crystal & space group & case & functional & remark & result \\
\hline
m-hafnia & - & substitutional Sc on the Hf site (Sc$_\text{Hf}$), net charge -1 per defect, number density 1 x 10^20/cm^3, scattering by free charge carriers excluded & r²SCAN + T-matrix and Boltzmann transport & this method missed its lab check on dopants that give free carriers; the defect's scattering is probably a little low; the host's anharmonic force constants fit less well than usual & mean phonon-defect scattering rate (1.5 THz) 0.74 ns⁻¹; mean phonon-defect scattering rate (2 THz) 2.2 ns⁻¹; mean phonon-defect scattering rate (3 THz) 14 ns⁻¹; mean phonon-defect scattering rate (4 THz) 43 ns⁻¹; mean phonon-defect scattering rate (6 THz) 53 ns⁻¹; mean phonon-defect scattering rate (8 THz) 46 ns⁻¹ \\
4H-SiC & P63mc & Ta on C's site, 4H polytype, quasi-cubic (k) C site, charge +1, Ta relaxed off the site, no free-carrier scattering, 1e20 defects/cm³ & PBEsol (partly with r²SCAN force constants) + T-matrix and Boltzmann transport & the same calculation in r2SCAN missed its lab check on dopants that give free carriers; the defect's scattering is probably a little low; from a small supercell, whose images affect the defect strongly & mean phonon-defect scattering rate (2 THz) 7.4 ns⁻¹; mean phonon-defect scattering rate (3 THz) 320 ns⁻¹; mean phonon-defect scattering rate (4 THz) 390 ns⁻¹; mean phonon-defect scattering rate (6 THz) 130 ns⁻¹; mean phonon-defect scattering rate (8 THz) 210 ns⁻¹; mean phonon-defect scattering rate (12 THz) 170 ns⁻¹ \\
c-boron nitride & - & Ni in an interstitial position (Ni$_\text{i}$), defect conc. 1E20/cm3, q = +2, 2 unpaired e⁻, excl. free-carrier scattering & HSE06 (partly with r²SCAN force constants) + T-matrix and Boltzmann transport & the same calculation in r2SCAN missed its lab check on dopants that give free carriers; the defect's scattering is probably a little low; leaves out scattering by the defect's spin or reorientation & mean phonon-defect scattering rate (3 THz) 1.8 ns⁻¹; mean phonon-defect scattering rate (4 THz) 7.0 ns⁻¹; mean phonon-defect scattering rate (6 THz) 93 ns⁻¹; mean phonon-defect scattering rate (8 THz) 740 ns⁻¹; mean phonon-defect scattering rate (12 THz) 260 ns⁻¹; mean phonon-defect scattering rate (16 THz) 160 ns⁻¹ \\
alpha-beryllia & - & substitutional H on the O site (H$_\text{O}$), net charge +1 per defect, number density 1 x 10^20/cm^3, scattering by free charge carriers excluded & PBEsol (partly with r²SCAN force constants) + T-matrix and Boltzmann transport & the same calculation in r2SCAN missed its lab check on dopants that give free carriers; the defect's scattering is probably a little low & mean phonon-defect scattering rate (3 THz) 0.74 ns⁻¹; mean phonon-defect scattering rate (4 THz) 2.7 ns⁻¹; mean phonon-defect scattering rate (6 THz) 51 ns⁻¹; mean phonon-defect scattering rate (8 THz) 79 ns⁻¹; mean phonon-defect scattering rate (12 THz) 90 ns⁻¹; mean phonon-defect scattering rate (16 THz) 100 ns⁻¹ \\
wurtzite gallium(III) nitride & P6$_3$mc, No. 186 & O in an interstitial position (O$_\text{i}$), q = +1, S = 1/2, n$_{def}$ = 1 × 10²⁰ cm⁻³, no scattering by free electrons or holes & PBEsol (partly with r²SCAN force constants) + T-matrix and Boltzmann transport & the same calculation in r2SCAN missed its lab check on dopants that give free carriers; the defect's scattering is probably a little low; leaves out scattering by the defect's spin or reorientation; from a small supercell, whose images affect the defect strongly & mean phonon-defect scattering rate (1 THz) 0.072 ns⁻¹; mean phonon-defect scattering rate (1.5 THz) 0.45 ns⁻¹; mean phonon-defect scattering rate (2 THz) 2.0 ns⁻¹; mean phonon-defect scattering rate (3 THz) 36 ns⁻¹; mean phonon-defect scattering rate (4 THz) 81 ns⁻¹; mean phonon-defect scattering rate (6 THz) 46 ns⁻¹ \\
cubic boron arsenide & F$\bar{4}$3m, No. 216 & substitutional Hf on the B site (Hf$_\text{B}$), off-centre Hf configuration, q = +1, n$_{def}$ = 1 × 10^20 cm^-3, phonon–electron scattering omitted & r²SCAN + T-matrix and Boltzmann transport & this method missed its lab check on dopants that give free carriers & mean phonon-defect scattering rate (1.5 THz) 3.4 ns⁻¹; mean phonon-defect scattering rate (2 THz) 47 ns⁻¹; mean phonon-defect scattering rate (3 THz) 240 ns⁻¹; mean phonon-defect scattering rate (4 THz) 140 ns⁻¹; mean phonon-defect scattering rate (6 THz) 100 ns⁻¹; mean phonon-defect scattering rate (8 THz) 100 ns⁻¹ \\
indium gallium zinc oxide (ZnInGaO$_4$) & R3m, No. 160 & substitutional Ca on the Zn site (Ca$_\text{Zn}$), modeled as ordered, uncharged defects at 1E20/cm³ & PBEsol (partly with r²SCAN force constants) + T-matrix and Boltzmann transport & the same calculation in r2SCAN missed its lab check; the real, disordered material conducts heat much less well & mean phonon-defect scattering rate (0.5 THz) 0.026 ns⁻¹; mean phonon-defect scattering rate (1 THz) 0.34 ns⁻¹; mean phonon-defect scattering rate (1.5 THz) 2.4 ns⁻¹; mean phonon-defect scattering rate (2 THz) 4.8 ns⁻¹; mean phonon-defect scattering rate (3 THz) 31 ns⁻¹; mean phonon-defect scattering rate (4 THz) 15 ns⁻¹ \\
zinc-blende AlP & F-43m & interstitial O, charge -2, no free-carrier scattering, 1e20 defects/cm³ & HSE06 (partly with r²SCAN force constants) + T-matrix and Boltzmann transport & the same calculation in r2SCAN missed its lab check on dopants that give free carriers; the defect's scattering is probably a little low & mean phonon-defect scattering rate (1 THz) 0.21 ns⁻¹; mean phonon-defect scattering rate (1.5 THz) 1.2 ns⁻¹; mean phonon-defect scattering rate (2 THz) 4.4 ns⁻¹; mean phonon-defect scattering rate (3 THz) 39 ns⁻¹; mean phonon-defect scattering rate (4 THz) 130 ns⁻¹; mean phonon-defect scattering rate (6 THz) 100 ns⁻¹ \\
zinc-blende BP & F-43m & O on P's site, charge +1, no free-carrier scattering, 1e20 defects/cm³ & r²SCAN + T-matrix and Boltzmann transport & this method missed its lab check on dopants that give free carriers & mean phonon-defect scattering rate (1.5 THz) 0.10 ns⁻¹; mean phonon-defect scattering rate (2 THz) 0.33 ns⁻¹; mean phonon-defect scattering rate (3 THz) 1.8 ns⁻¹; mean phonon-defect scattering rate (4 THz) 6.1 ns⁻¹; mean phonon-defect scattering rate (6 THz) 47 ns⁻¹; mean phonon-defect scattering rate (8 THz) 86 ns⁻¹ \\
zinc-blende InP & F-43m & Si on P's site, charge -1, no free-carrier scattering, 1e20 defects/cm³ & PBEsol (partly with r²SCAN force constants) + T-matrix and Boltzmann transport & the same calculation in r2SCAN missed its lab check on dopants that give free carriers; the defect's scattering is probably a little low; the change in the bonds probably reaches beyond the atoms calculated & mean phonon-defect scattering rate (0.5 THz) 0.0077 ns⁻¹; mean phonon-defect scattering rate (1 THz) 0.22 ns⁻¹; mean phonon-defect scattering rate (1.5 THz) 7.7 ns⁻¹; mean phonon-defect scattering rate (2 THz) 23 ns⁻¹; mean phonon-defect scattering rate (3 THz) 1.1 ns⁻¹ \\
zinc-blende AlAs & F-43m & vacancy on Al's site, charge -3, no free-carrier scattering, 1e20 defects/cm³ & HSE06 (partly with r²SCAN force constants) + T-matrix and Boltzmann transport & the same calculation in r2SCAN missed its lab check on dopants that give free carriers; the defect's scattering is probably a little low; the change in the bonds probably reaches beyond the atoms calculated; a lower structure may have been missed; this charge state may not be the stable one & mean phonon-defect scattering rate (0.5 THz) 0.066 ns⁻¹; mean phonon-defect scattering rate (1 THz) 1.2 ns⁻¹; mean phonon-defect scattering rate (1.5 THz) 8.2 ns⁻¹; mean phonon-defect scattering rate (2 THz) 43 ns⁻¹; mean phonon-defect scattering rate (3 THz) 100 ns⁻¹; mean phonon-defect scattering rate (4 THz) 82 ns⁻¹ \\
zinc-blende GaAs & F-43m & interstitial O, charge -2, no free-carrier scattering, 1e20 defects/cm³ & r²SCAN + T-matrix and Boltzmann transport & this method missed its lab check on dopants that give free carriers; the defect's scattering is probably a little low & mean phonon-defect scattering rate (0.5 THz) 0.065 ns⁻¹; mean phonon-defect scattering rate (1 THz) 1.2 ns⁻¹; mean phonon-defect scattering rate (1.5 THz) 10 ns⁻¹; mean phonon-defect scattering rate (2 THz) 84 ns⁻¹; mean phonon-defect scattering rate (3 THz) 66 ns⁻¹; mean phonon-defect scattering rate (4 THz) 70 ns⁻¹ \\
α-aluminum oxide & - & substitutional Zn on the Al site (Zn$_\text{Al}$), net charge -1 per defect, number density 1 x 10^20/cm^3, scattering by free charge carriers excluded & HSE06 (partly with r²SCAN force constants) + T-matrix and Boltzmann transport & the same calculation in r2SCAN missed its lab check on dopants that give free carriers; the defect's scattering is probably a little low & mean phonon-defect scattering rate (2 THz) 0.37 ns⁻¹; mean phonon-defect scattering rate (3 THz) 3.2 ns⁻¹; mean phonon-defect scattering rate (4 THz) 44 ns⁻¹; mean phonon-defect scattering rate (6 THz) 150 ns⁻¹; mean phonon-defect scattering rate (8 THz) 84 ns⁻¹; mean phonon-defect scattering rate (12 THz) 110 ns⁻¹ \\
magnesia (MgO) & Fm$\bar{3}$m, No. 225 & substitutional B on the Mg site (B$_\text{Mg}$), off-centre B configuration, q = +1, n$_{def}$ = 1 × 10^20 cm^-3, phonon–electron scattering omitted & HSE06 (partly with r²SCAN force constants) + T-matrix and Boltzmann transport & the same calculation in r2SCAN missed its lab check on dopants that give free carriers; the defect's scattering is probably a little low & mean phonon-defect scattering rate (2 THz) 1.2 ns⁻¹; mean phonon-defect scattering rate (3 THz) 5.8 ns⁻¹; mean phonon-defect scattering rate (4 THz) 17 ns⁻¹; mean phonon-defect scattering rate (6 THz) 150 ns⁻¹; mean phonon-defect scattering rate (8 THz) 150 ns⁻¹; mean phonon-defect scattering rate (12 THz) 210 ns⁻¹ \\
carbon (C) & Fd$\bar{3}$m, No. 227 & substitutional Gd impurity (Gd$_\text{C}$), net charge -1 per defect, number density 1 x 10^20/cm^3, scattering by free charge carriers excluded & r²SCAN + T-matrix and Boltzmann transport & this method missed its lab check on dopants that give free carriers & mean phonon-defect scattering rate (4 THz) 110 ns⁻¹; mean phonon-defect scattering rate (6 THz) 28 ns⁻¹; mean phonon-defect scattering rate (8 THz) 37 ns⁻¹; mean phonon-defect scattering rate (12 THz) 91 ns⁻¹; mean phonon-defect scattering rate (16 THz) 170 ns⁻¹; mean phonon-defect scattering rate (24 THz) 150 ns⁻¹ \\
diamond-cubic germanium & - & substitutional Al impurity (Al$_\text{Ge}$), net charge -1 per defect, number density 1 x 10^20/cm^3, scattering by free charge carriers excluded & HSE06 (partly with r²SCAN force constants) + T-matrix and Boltzmann transport & the same calculation in r2SCAN missed its lab check on dopants that give free carriers & mean phonon-defect scattering rate (0.5 THz) 0.0099 ns⁻¹; mean phonon-defect scattering rate (1 THz) 0.17 ns⁻¹; mean phonon-defect scattering rate (1.5 THz) 1.1 ns⁻¹; mean phonon-defect scattering rate (2 THz) 10 ns⁻¹; mean phonon-defect scattering rate (3 THz) 17 ns⁻¹; mean phonon-defect scattering rate (4 THz) 9.3 ns⁻¹ \\